Computed values

| compound | space group | functional | m_e* (20° from [101]) [mₑ] | m_e* (7° from [1−10]) [mₑ] | m_e* (4° from [11−1]) [mₑ] |
|---|---|---|---|---|---|
| (N2H6)2(N2H5)2(P6O18) | P-1 | r²SCAN+rVV10 | 0.59 | 0.63 | 1.2 |